First-principles data

transition-state theory on rev-vdW-DF2//r2SCAN+rVV10 (no better than guessing on published processes) gives the initial uptake of PCl3 with no inhibitor on bare Ge(100), with buckled dimers (p(2×2)) versus amorphous SiO2 with 4.1 OH per nm² (precursor at 10 Pa) (remark: this method missed its lab check on sticking probabilities; first steps on ideal surfaces, not a film's selectivity; one patch of a glass that a learned potential made; the limits are for a further step that takes 1 s or no time; the slab has a lower form; this approach missed its lab check on selectivity; uptake on bare Ge may be too low) a lower limit of log10 of the uptake rate on bare Ge over that on SiO2 (400 °C) of 7.3, a lower limit of log10 of the uptake rate on bare Ge over that on SiO2 (500 °C) of 4.8, a lower limit of log10 of the uptake rate on bare Ge over that on SiO2 (600 °C) of 2.8, a upper limit of log10 of the uptake rate on bare Ge over that on SiO2 (400 °C) of 9.2, a upper limit of log10 of the uptake rate on bare Ge over that on SiO2 (500 °C) of 8.1 and a upper limit of log10 of the uptake rate on bare Ge over that on SiO2 (600 °C) of 7.2.